Simulation summary

Q: What does r2SCAN+rVV10 give for the band of the Si-O stretch of OH bonded to Si (mixed with the bend of OH bonded to Si; motion of the slab's own bonds; the lower in wavenumber of 2 such; one mode per cell) at the reacting site after the step Hf-O-H* + SiMe3(NMe2) → Hf-O-SiMe3* + HNMe2 (earlier: HfCl4 binds at O-H and loses Cl as HCl, then H2O replaces the grafted group's Cl with OH, releasing HCl (three times)) on SiO2(101) (α-cristobalite, 4.9 single silanols/nm²) (slab model with a cell area of 1.6 nm²) (remark: not checked against measurements; the product may have lower forms)?
A: The infrared intensity (per cell, field normal to the surface) is 7.7 km/mol.